With harmonic transition-state theory on r²SCAN+rVV10//rev-vdW-DF2, we obtain for the reaction CH3CH2CH2* → CH3CHCH2* + H* on Rh(100) (remark: the same calculation in rev-vdW-DF2 missed its lab check on barriers) a 200 °C forward rate constant, log10(k/s⁻¹) of 10.7, a 300 °C forward rate constant, log10(k/s⁻¹) of 11.1, a 400 °C forward rate constant, log10(k/s⁻¹) of 11.3 and a log10 of the backward rate constant in site⁻¹ s⁻¹ at 300 °C and unit coverages of 5.3.
Calculations on the reaction SiH2I2* → SiHI2* + H* on Si-terminated C54-TiSi2(111) precovered with 15.4 F per nm² (1.36 nm² cell) with harmonic transition-state theory on r²SCAN+rVV10//rev-vdW-DF2 (remark: the same calculation in rev-vdW-DF2 missed its lab check on clean surfaces' barriers; the surface itself rearranges; the layer rearranges into a lower form than its reference; the layer has a lower arrangement that the search missed; counts from the reactant's rearranged layer; the top may be too high, as its layer is in a higher form than the reactant's; may include a further rebuilding of the surface) yield a 200 °C forward rate constant, log10(k/s⁻¹) of 0.0, a 300 °C forward rate constant, log10(k/s⁻¹) of 2.3 and a 400 °C forward rate constant, log10(k/s⁻¹) of 3.9.
With harmonic transition-state theory on rev-vdW-DF2, we obtain for the reaction Al(Me-amd)Cl2* → AlCl2* + Me-amd* on Al/Ru-terminated RuAl(110) (Me-amd: N,N'-dimethylacetamidinate) (remark: this method missed its lab check on barriers) a 200 °C forward rate constant, log10(k/s⁻¹) of 11.2, a 300 °C forward rate constant, log10(k/s⁻¹) of 11.3, a 400 °C forward rate constant, log10(k/s⁻¹) of 11.3, a log10 of the backward rate constant in site⁻¹ s⁻¹ at 300 °C and unit coverages of 11.9 and a log10 of the fraction of gas-phase collisions with the surface that lead to reaction at 300 °C of 0.0.
Calculations on the elementary step SiH3CH3* → SiH2CH3* + H* on TaSi2(10-12) (Si termination) with CH3 pre-adsorbed at 7.9 per nm² (surface cell area 1.53 nm²) with harmonic transition-state theory on rev-vdW-DF2 (remark: this method missed its lab check on clean surfaces' barriers; the surface itself rearranges; the layer rearranges into a lower form than its reference; an adsorbed state may be short-lived; the layer has a lower arrangement that the search missed; counts from the reactant's rearranged layer; the top may be too high, as its layer is in a higher form than the reactant's; only an estimate, as no saddle converged) yield a 200 °C forward rate constant, log10(k/s⁻¹) of 10.1, a 300 °C forward rate constant, log10(k/s⁻¹) of 10.6 and a 400 °C forward rate constant, log10(k/s⁻¹) of 10.9.
Calculations on the elementary step MoO2Br2* → MoOBr2* + O* on Mo3Si(110) (Si termination) with N(CH3)2 pre-adsorbed at 3.7 per nm² (surface cell area 1.35 nm²) with harmonic transition-state theory on rev-vdW-DF2 (remark: this method missed its lab check on clean surfaces' barriers; the layer rearranges into a higher form than its reference, and a lower one may exist; the search may have missed a lower arrangement of the layer; may be too fast, as any rise to the separated fragments isn't counted) yield a 200 °C forward rate constant, log10(k/s⁻¹) of 7.0, a 300 °C forward rate constant, log10(k/s⁻¹) of 8.1, a 400 °C forward rate constant, log10(k/s⁻¹) of 8.8 and a log10 of the unblocked reaction probability per gas-surface encounter at 300 °C (no blocking by the layer) of 0.0.
With harmonic transition-state theory on optB88-vdW//rev-vdW-DF2, we obtain for the reaction Ir(CH2CHCHCH2)(Cp)* → Ir(cyclo[CCHCHCHCH])(CH2CHCHCH2)* + H* on Ir(111) precovered with 5.6 NH per nm² (1.61 nm² cell) (remark: the same calculation in rev-vdW-DF2 missed its lab check on clean surfaces' barriers; the layer rearranges into a lower form than its reference; the layer has a lower arrangement that the search missed; counts from the reactant's rearranged layer; the top may be too high, as its layer is in a higher form than the reactant's; the search may have missed a lower arrangement of the layer; may be too fast, as any rise to the separated fragments isn't counted) a 200 °C forward rate constant, log10(k/s⁻¹) of 5.6, a 300 °C forward rate constant, log10(k/s⁻¹) of 6.7 and a 400 °C forward rate constant, log10(k/s⁻¹) of 7.6.
Calculations on the reaction Cu(CF2C(O)CHC(CF3)O)* → Cu* + CF2C(O)CHC(CF3)O* on Al/Cu-terminated η2-CuAl(001) (axes b < c < a) with harmonic transition-state theory on rev-vdW-DF2 (remark: this method missed its lab check on barriers; DFT didn't follow the whole path) yield a 200 °C forward rate constant, log10(k/s⁻¹) of 6.9, a 300 °C forward rate constant, log10(k/s⁻¹) of 7.9, a 400 °C forward rate constant, log10(k/s⁻¹) of 8.6 and a log10 of the backward rate constant in site⁻¹ s⁻¹ at 300 °C and unit coverages of 6.0.
With harmonic transition-state theory on optB88-vdW//rev-vdW-DF2, we obtain for the reaction Al(CH3)2Cl2* + Cu* → Al(CH3)Cl2* + Cu(CH3)* on Al/Cu-terminated θ-CuAl2(101) (remark: the same calculation in rev-vdW-DF2 missed its lab check on barriers; a lower path, on which other bonds change too, may exist) a log10 of the forward rate constant in s⁻¹ at 200 °C, per site at unit coverages of 1.1, a log10 of the forward rate constant in s⁻¹ at 300 °C, per site at unit coverages of 3.2, a log10 of the forward rate constant in s⁻¹ at 400 °C, per site at unit coverages of 4.7 and a log10 of the backward rate constant in site⁻¹ s⁻¹ at 300 °C and unit coverages of 3.5.
Calculations on the reaction MoO2(acac)2* → MoO(acac)2* + O* on Mo(110) precovered with 4.6 O per nm² (1.75 nm² cell, acac: acetylacetonate) with harmonic transition-state theory on rev-vdW-DF2 (remark: this method missed its lab check on clean surfaces' barriers; the barrier may be too high, as the path starts above the reactants' lowest state; the saddle has no imaginary mode on a rigid slab; may be too fast, as any rise to the separated fragments isn't counted) yield a 200 °C forward rate constant, log10(k/s⁻¹) of 7.0, a 300 °C forward rate constant, log10(k/s⁻¹) of 8.1, a 400 °C forward rate constant, log10(k/s⁻¹) of 8.9 and a log10 of the unblocked reaction probability per gas-surface encounter at 300 °C (no blocking by the layer) of 0.0.
With harmonic transition-state theory on optB88-vdW//rev-vdW-DF2, we obtain for the step HCHO* → HCO* + H* on TMM-precovered Ru(0001) (2.9 TMM/nm²) (1.02 nm² cell, tmm: trimethylenemethane) (remark: the same calculation in rev-vdW-DF2 missed its lab check on clean surfaces' barriers) a 200 °C forward rate constant, log10(k/s⁻¹) of 11.6, a 300 °C forward rate constant, log10(k/s⁻¹) of 11.9 and a 400 °C forward rate constant, log10(k/s⁻¹) of 12.1.
Calculations on the reaction Si2H6* → 2 SiH3* on Co/Si-terminated CoSi(100) precovered with 1.3 iPr-amd per nm² (1.56 nm² cell, iPr-amd: N,N'-diisopropylacetamidinate) with harmonic transition-state theory on RPBE//rev-vdW-DF2 (remark: it may split as it lands; the barrier may be too high, as the path starts above the reactants' lowest state) yield a 200 °C forward rate constant, log10(k/s⁻¹) of 0.7, a 300 °C forward rate constant, log10(k/s⁻¹) of 2.8 and a 400 °C forward rate constant, log10(k/s⁻¹) of 4.3.
Calculations on the reaction NiCl2* + SiH3* → NiCl* + SiH3Cl* on Ni/Si-terminated NiSi(010) (axes b < a < c) with harmonic transition-state theory on rev-vdW-DF2 (remark: this method missed its lab check on barriers; a pose with a barely broken bond is lower) yield a log10 of the forward rate constant in s⁻¹ at 200 °C, per site at unit coverages of 8.1, a log10 of the forward rate constant in s⁻¹ at 300 °C, per site at unit coverages of 8.7 and a log10 of the forward rate constant in s⁻¹ at 400 °C, per site at unit coverages of 9.2.
Calculations on the reaction HI* → H* + I* on Co/Si-terminated CoSi2(110) with harmonic transition-state theory on RPBE//rev-vdW-DF2 yield a 200 °C forward rate constant, log10(k/s⁻¹) of 11.6, a 300 °C forward rate constant, log10(k/s⁻¹) of 11.8, a 400 °C forward rate constant, log10(k/s⁻¹) of 11.9, a log10 of the backward rate constant in site⁻¹ s⁻¹ at 300 °C and unit coverages of 3.4 and a log10 of the fraction of gas-phase collisions with the surface that lead to reaction at 300 °C of -2.3.
Calculations on the reaction PH2* → PH* + H* on Al-terminated NiAl(100) with harmonic transition-state theory on optB88-vdW//rev-vdW-DF2 (remark: the same calculation in rev-vdW-DF2 missed its lab check on barriers) yield a 200 °C forward rate constant, log10(k/s⁻¹) of 7.2, a 300 °C forward rate constant, log10(k/s⁻¹) of 8.2, a 400 °C forward rate constant, log10(k/s⁻¹) of 9.0 and a log10 of the backward rate constant in site⁻¹ s⁻¹ at 300 °C and unit coverages of 0.3.
With harmonic transition-state theory on rev-vdW-DF2, we obtain for the reaction SiH3SiH2SiH2* → SiH2SiH2* + SiH3* on Mo/Si-terminated tetragonal MoSi2(110) (remark: this method missed its lab check on barriers; a bond is so stretched that an adsorbate may be little more than its pieces) a 200 °C forward rate constant, log10(k/s⁻¹) of 8.3, a 300 °C forward rate constant, log10(k/s⁻¹) of 9.1 and a 400 °C forward rate constant, log10(k/s⁻¹) of 9.7.
With harmonic transition-state theory on optB88-vdW//rev-vdW-DF2, we obtain for the HfSi(210) surface reaction CH3CH2CH2CH2* → CH3CH2CH2CH* + H* (Si-terminated slab, cell edges b < c < a) (remark: the same calculation in rev-vdW-DF2 missed its lab check on barriers) a 200 °C forward rate constant, log10(k/s⁻¹) of 5.5, a 300 °C forward rate constant, log10(k/s⁻¹) of 6.9, a 400 °C forward rate constant, log10(k/s⁻¹) of 7.8 and a log10 of the backward rate constant in site⁻¹ s⁻¹ at 300 °C and unit coverages of 3.1.
Calculations on the reaction Al(iPr-amd)I* → AlI* + iPr-amd* on Al-terminated Ni2Al3(10-11) (iPr-amd: N,N'-diisopropylacetamidinate) with harmonic transition-state theory on rev-vdW-DF2 (remark: this method missed its lab check on barriers) yield a 200 °C forward rate constant, log10(k/s⁻¹) of -3.2, a 300 °C forward rate constant, log10(k/s⁻¹) of -0.2, a 400 °C forward rate constant, log10(k/s⁻¹) of 1.8 and a log10 of the backward rate constant in site⁻¹ s⁻¹ at 300 °C and unit coverages of -3.2.
Calculations on the reaction SiBr* + H* → HBr* + Si* on Si-terminated ZrSi2(021) (axes c < a < b) with harmonic transition-state theory on r²SCAN+rVV10//rev-vdW-DF2 (remark: the same calculation in rev-vdW-DF2 missed its lab check on barriers; only an estimate, as no saddle converged) yield a log10 of the forward rate constant in s⁻¹ at 200 °C, per site at unit coverages of -6.7, a log10 of the forward rate constant in s⁻¹ at 300 °C, per site at unit coverages of -3.3, a log10 of the forward rate constant in s⁻¹ at 400 °C, per site at unit coverages of -0.9 and a log10 of the backward rate constant in site⁻¹ s⁻¹ at 300 °C and unit coverages of 11.3.
With harmonic transition-state theory on r²SCAN+rVV10//rev-vdW-DF2, we obtain for *CH2CN → *CHCN + *H on the Hf/N-terminated HfN(100) facet (remark: the same calculation in rev-vdW-DF2 missed its lab check on barriers) a 200 °C forward rate constant, log10(k/s⁻¹) of 1.5, a 300 °C forward rate constant, log10(k/s⁻¹) of 3.5, a 400 °C forward rate constant, log10(k/s⁻¹) of 4.9 and a log10 of the backward rate constant in site⁻¹ s⁻¹ at 300 °C and unit coverages of 0.8.